Calculated properties

When H incorporated on the C sublattice (HC) in zincblende SiC (1×10²⁰ cm⁻³ neutral defects, each with 1 unpaired electron and hydrogen relaxed off-center) is calculated with r2SCAN + T-matrix and Boltzmann transport (remark: this method missed its lab check; leaves out scattering by the defect's spin or reorientation; may not be converged in the phonon mesh), the κL reduction at 300 K is 63 % and the excess thermal resistivity at 300 K is 3.3 m K/kW.